{"compound": "tetragonal CdAlSiAs₃", "space_group": "I-42d", "method": "DFT-HSE06", "calculated smallest direct gap [eV]": 1.70, "theoretical density [g/cm3]": 4.61, "energy above the lowest-energy combination of other phases [meV/atom]": 21}
{"compound": "hexagonal Li₈AgBi₃", "space_group": "P6₃/mcm", "method": "DFT-HSE06", "calculated smallest direct gap [eV]": 0.39}
{"compound": "BaAu2NbS4", "space_group": "I222", "method": "DFT-r2SCAN", "calculated smallest direct gap [eV]": 0.65}
{"compound": "Pr2RuO5", "space_group": "P4/n", "method": "DFT-r2SCAN", "remark": "4f levels left out", "calculated smallest direct gap [eV]": 1.35}